According to DFT (PBE), ordered Na0.75Li0.25Br [Pm-3m] (remark: doubtful: the cell and its end members may not have kept one structure) has an energy of mixing from NaBr and LiBr in the Fm-3m structure of 20.31 meV/atom.